r2SCAN+rVV10 shifted to the HSE06 gap predicts that ZnIn$_{3}$AsSe$_{4}$ (#1) has a theoretical absorption edge offset above E$_{g}$ of 0.07 eV, a photon energy hν at the 10 per micron onset of direct absorption of 2.86 eV, a direct-transition absorption coefficient α(589 nm) of 4.5 per μm and an ideal solar cell efficiency for a 0.5 μm thick absorber with direct absorption only of 26.9 %.